Within r²SCAN+rVV10, the (101) surface of Ra2AuI3 [P21/m] is found to have a γ_surf of 0.33 J/m2.

Within r²SCAN+U, orthorhombic CuMn₂O₄ [Imma] is found to have a maximum local magnetic moment of 3.49 μ_B, an abs((N_↑ − N_↓)/(N_↑ + N_↓)) at EF of 100 % and an energetic preference for ferromagnetism over the lowest-lying alternative ordering of 20.6 meV per magnetic atom.

monoclinic Bi₂TeF₄ [Cm] was studied in r²SCAN+D4, where its ΔHf equals -1.93 eV atom⁻¹.

layered LiCoO₂ was studied in r²SCAN+U, where its net magnetic moment μ equals 0.00 μB per atom.

A H interstitial defect (Hᵢ) in hexagonal Co₃Ni₃GeP₂ [P-62m] was studied in LDA, where its single-atom hydrogen binding energy in the host equals 0.08 eV, its volume occupied by a single inserted H atom equals 3.3 Å3 and its change in total magnetic moment of the cell on adding one H atom equals 0.00 μ_B.

triclinic CuHgZn₂InS₅ [P1] was studied in HSE06, where its theoretical electronic band gap equals 1.51 eV.

AlTi4N3 [P63/mmc] was studied in PBEsol, where its ΔHf equals -1.63 eV atom⁻¹.

rhombohedral K₂Sn₂O₃ was studied in HSE06, where its theoretical minimum direct band gap equals 1.64 eV and its theoretical Eg^SOC equals 1.54 eV.